According to r2SCAN, NiPtCu (space group Imm2) has a magnetization M of 0.38 μB per atom. According to r2SCAN, cubic Cs2RbCrH6 (space group Fm-3m) has a magnetization M of 0.00 μB per atom. According to r2SCAN, hexagonal NbCrIr6 (space group P-6m2) has a magnetization M of 0.00 μB per atom. At the r2SCAN level, monoclinic Rh2Pt6Zn (space group C2/m) shows a magnetization M of 0.27 μB per atom. At the r2SCAN level, tetragonal Sr4Tc3O10 (space group I4/mmm) shows a magnetization M of 0.00 μB per atom. At the r2SCAN level, monoclinic Ba2LaNpO6 (space group P21/c) shows a magnetization M of 0.00 μB per atom. At the r2SCAN level, orthorhombic ScZr2Fe4Ge4 (space group Immm) shows a magnetization M of 0.00 μB per atom. According to r²SCAN+U, Na2CoPdO4 (space group P2/m) has a magnetization M of 0.12 μB per atom. According to r²SCAN+U+rVV10, cubic Na6MnBr8 (space group Fm-3m) has a magnetization M of 0.00 μB per atom. At the r2SCAN level, orthorhombic Gd2(CN2)NCl (space group Cmmm) shows a magnetization M of 0.00 μB per atom. According to r2SCAN, Y3Mg2 (space group R-3c) has a magnetization M of 0.24 μB per atom. At the r2SCAN level, orthorhombic chromium monogermanide (space group Amm2) shows a magnetization M of 0.00 μB per atom.